DFT results

- short-circuited metal-insulator-metal stack (metal: Mo(110), insulator: wurtzite Al$_{0.67}$Sc$_{0.33}$N(0001)), 8 cation planes thick, ordered alloy with zigzag chains of the rarer cation, bcc Mo strained to fit the film, single domain, with Mg in place of all the outermost cations at its top interface, polarized away from the top interface: r²SCAN+rVV10 (remark: not checked against measurements) out-of-plane electric field in the film (negative if it opposes the polarization) -2.0 MV/cm